{"formula": "rhombohedral Ti₃CrCuTe₈", "sg": "R3m, no. 160", "xc": "SevenNet-l3i5 (machine-learned potential)", "polycrystalline shear wave velocity [km/s]": 1.487, "elastic-constant Debye temperature TD [K]": 165.9}
{"formula": "(010)-oriented orthorhombic ordered AlP₀.₂As₀.₂Sb₀.₆ surface", "sg": "Imm2, no. 44", "case": "d_slab = 4.2 Å", "xc": "GGA-PBEsol", "ionization potential (IP) [eV]": 4.91}